First-principles data

With r2SCAN meta-GGA, we obtain for NiMoB (Cmcm, No. 63) a formation energy from the elements of -0.34 eV atom⁻¹.
With HSE06 hybrid DFT, we obtain for Ca₃AsN (Pnma, No. 62) a calculated smallest direct gap of 1.68 eV.
Experimentally, RuAl (Pm-3m) has a density of 7.95 g/cm³ (B2). With r2SCAN meta-GGA, we obtain for B2 RuAl (Pm-3m) a calculated density of 8.03 g/cc, a signed distance to the hull of all other phases (positive above) of -75 meV/atom, a cohesive energy of 5.66 eV atom⁻¹ and a density of states at the Fermi energy of 0.77 per eV per atom.
Calculations on Ir(111) covered with a layer of Rh₃Ir with PBE yield an εd of -2.06 eV, a minimum site-exchange energy with the second layer of -0.03 eV, a η_ORR of 1.41 V and a HER overpotential of 0.47 V.